| crystal | symmetry | theory | result |
|---|---|---|---|
| monoclinic ZnVF₆ | C2/m | r2SCAN+U shifted to the HSE06 gap | refractive index for 589 nm light polarised at an angle of 49° to the a-axis 1.59; RI at 589 nm (14° from the c axis) 1.62; refractive index for 589 nm light polarised parallel to the b-axis 1.62 |
| MgAl2Te4 | I-4 | r2SCAN+rVV10 shifted to the HSE06 gap | ordinary index no at 589 nm (E ⊥ c) 2.73; n (E ∥ c, λ = 589 nm) 2.76 |
| triclinic Cr₃(P₂O₇)₂ | P-1 | r2SCAN+U shifted to the HSE06 gap | refractive index n at 32° from [010] (λ = 589 nm) 1.75; refractive index for 589 nm light polarised at an angle of 23° to the a-axis 1.77; RI at 589 nm (40° from the c axis) 1.79 |
| BiAuS2 | P1 | r2SCAN+rVV10 shifted to the HSE06 gap | RI at 589 nm (45° from the c axis) 3.72; refractive index for 589 nm light polarised at an angle of 39° to the a-axis 3.77; RI at 589 nm (49° from the c axis) 3.93 |